Simulation summary

Co1 Cu2 Ga1 Sc4 (space group R-3m) by HSE -> near-Fermi-level density of states (DOS, window half-width ≈ 0.2 eV) 0.487 states/eV per atom
As4 Te1 Y5 (space group Immm), in the unit cell of Sc$_{5}$As$_{4}$Te by r²SCAN -> near-Fermi-level density of states (DOS, window half-width ≈ 0.2 eV) 0.153 states/eV per atom